When MgZn2CdO4 (Pm) is calculated with DFT-PBEsol (remark: doubtful), the static dielectric constant is 9.8.
We ran TPSS on a (11-20)-oriented surface of NaSnP (P63mc) (7.9 Å thick film) and found that its electron affinity χ is 2.57 eV.
When a (11-20)-oriented surface of MgNiO2 (R-3m) (6.0 Å thick film) is calculated with DFT-PBEsol, the surface energy is 1.97 J/m².
When a (100)-oriented surface of AuTlSe2 (I-4m2) (3.7 Å thick film) is calculated with DFT (LDA) (remark: doubtful: the cells may differ in a second way, such as a distortion that only some of them made, so their differences needn't come from the stated change), the vacuum work function is 5.67 eV.
When a sheet of MoSeTe (Cm) (1 layer) is calculated with rev-vdW-DF2, the ΔHf is -0.36 eV atom⁻¹.
When a (110)-oriented surface of cubic SrCl2 (7.3 Å thick film) is calculated with DFT-PBE, the VBM depth below vacuum is 5.76 eV.
When the (001) surface of CdO (Fm-3m) (16.7 Å film) is calculated with PBE+D3(BJ) (remark: doubtful: it includes the strain energy of another functional's geometry), the surface energy is 0.91 J/m². When CdO (Fm-3m) is measured, the mean surface energy is 0.5 J/m² (rough surface enthalpy from heat of dissolution of powder, heat of solution calorimetry).
When Pb3Cd3Se2STe3 (Cm) is calculated with DFT-PBE, the energy of mixing ΔE_mix (reference states: PbCdSeTe and PbCdSTe, both in space group R3m) is 0.761 meV atom⁻¹.
When a neutral Ge antisite on the Si site (site 2 of 6) in SiGe (P1) (supercell size: 36 atoms) is calculated with PBE0@PBE, the calculated largest gap near EF is 1.615 eV and the calculated E_LUMO − E_HOMO is 1.615 eV. Measurements on Si0.5Ge0.5 (alloy, amorphous) find an optical gap of 1.43 eV (film, hydrogenated a-Si,Ge:H, about 50 at.% Ge, magnetron sputtered, Tauc plot).
When YCo2Au2As2 (Pm) is calculated with AM05 (remark: doubtful: it includes the strain energy of another functional's geometry), the ΔHf is -0.27 eV atom⁻¹.
We ran PET-OMat-S+D3(BJ) (machine-learned potential) on In2Ga6Te3Se5 (P3m1) and found that its ΔHf is -0.43 eV atom⁻¹.
When a (001)-oriented surface of monoclinic GaAlO3 (C2/m) (11.1 Å thick film) is calculated with DFT (LDA) (remark: doubtful: it includes the strain energy of another functional's geometry), the surface energy is 1.77 J/m².
When TiIrSi2 (Pmn21) is calculated with PET-OMat-S (machine-learned potential), the atomic volume is 14.2 A^3/atom.
We ran PW91 on B4P3N (P-43m) and found that its electron band mass is 0.47 m_0.
We ran DFT-PBEsol on substitutional Si on the Ga site in FeGa (Pm-3m) (1 out of 16) and found that its substitutional energy is -1.06 eV.
When Mg2TeSe (P-4m2) is calculated with DFT-PBEsol, the lattice constant a is 4.383 Å, the unit-cell edge length c is 6.161 Å, the theoretical density is 3.581 g/cm³, the mean distance to the closest neighbouring atom is 2.642 Å and the mean nearest-neighbour (NN) distance of tellurium for a coordination number of 4 is 2.759 Å.
We ran HSE06@PBE on cubic BaSnO3 (Pm-3m) and found that its calculated energy gap is 2.09 eV. Experimentally, it has a band gap of 3.0 eV.
When an ultrathin sheet of Sn3S2Te3Se is calculated with DFT-PBEsol, the ΔHf is -0.18 eV atom⁻¹.
When a (100)-oriented surface of MoRuAl4 (Cmmm) (4.5 Å thick film) is calculated with DFT-PBE, the calculated energy gap is 0.00 eV.
We ran DFT-PBE on a (11-20)-oriented surface of RbAsF6 (R-3) (3.9 Å thick film) and found that its VBM depth below vacuum is 9.16 eV.
When the (10-10) surface of MgZnSe2 (P63mc) (10.8 Å film) is calculated with DFT (LDA), the calculated minimum direct band gap is 1.612 eV.
When W2TiVS5Te3 (Cm) is calculated with r²SCAN+D3(BJ), the energy of mixing ΔE_mix (reference states: W2V2S5Te3 and W2Ti2S5Te3, both in space group Cm) is 3.658 meV atom⁻¹.
We ran MACE-MPA-0 (machine-learned potential) on a neutral native B interstitial in Pd6AlBBi (P-6) (pure-element reservoirs, 27-atom supercell) and found that its energy of formation is 0.33 eV.
When a (11-20)-oriented surface of TaInS2 (P-6m2) (5.0 Å thick film) is calculated with DFT-PBEsol (remark: doubtful), the density of states within about 0.2 eV of the Fermi energy is 0.525 states/eV per atom.
When an ultrathin sheet of BiSb3Se4Te2 (Pm) (1-layer-thick film) is calculated with PBE+D3(BJ) (remark: doubtful), the direction-averaged hole mass mh (harmonic mean) is 0.822 m_0.
We ran DFT-PBEsol on GaAl (Cm) and found that its density of states within about 0.2 eV of the Fermi energy is 0.391 states/eV per atom.
When a (11-20)-oriented surface of InBNP (P3m1) (10.1 Å thick film) is calculated with DFT-r2SCAN, the surface energy is 0.74 J/m².
When a neutral Zn-site vacancy (next to 3 S and 1 Se) in Zn2SSe (R3m) (pure-element reservoirs, 28-atom supercell) is calculated with PBE+D3(BJ) (remark: doubtful: it includes the strain energy of another functional's geometry), the energy of formation is 3.49 eV.
When a (11-20)-oriented surface of Ga3P2Sb (P3m1) (8.0 Å thick film) is calculated with vdW-DF-C09, the electron affinity χ is 3.99 eV.
When F substituting for O (site 2 of 4) in Ag2PdP2O7 (C2/c) (1 in 14) is calculated with revPBE (remark: doubtful), the cell spin magnetic moment is 1 Bohr magnetons and the largest atomic spin magnetic moment is 0.361 Bohr magnetons.
When P substituting for C (next to 6 Nb) in TiNb3Al2C2 (P3m1) (1 in 8) is calculated with DFT (LDA) (remark: doubtful), the substitutional energy is 1.69 eV.
We ran DFT-PBEsol on the (010) surface of CoFe (P21/m) (11.8 Å film) and found that its net spin moment is 2.20 μ_B/atom.